Computed values

| formula | space group | system | method | remark | result |
|---|---|---|---|---|---|
| interstitial H in amorphous InGaZnO4 (cooling rate of 270 × 10¹² K/s) | - | sample #1, 168 atoms | DFT-HSE06 | a learned potential made the glass; not checked against measurements; the RPA puts such levels lower in energy | depth of the (+1/-1) level below the conduction band edge with each charge state at its most stable site and only the hydride counted at -1 -0.75 eV; CTL (+1/-1) depth from the CBM, most stable site at each charge -0.58 eV |
| quartz (silicon(IV) oxide) | P3221 | complex formed by a boron-on-silicon substitution and a carbon-on-oxygen substitution, charge 0, spin 1/2, about C1 symmetry, nucleus: B with 2 O at 1.35 to 1.36 Å and 1 C at 1.55 Å, part of the defect, 1.55 Å from the atom with the most spin | r2SCAN on HSE06 geometries | - | nuclear quadrupole coupling constant of ¹¹B 4.10 MHz; site spin magnetisation (Voronoi-cell integration) 0.006 electrons |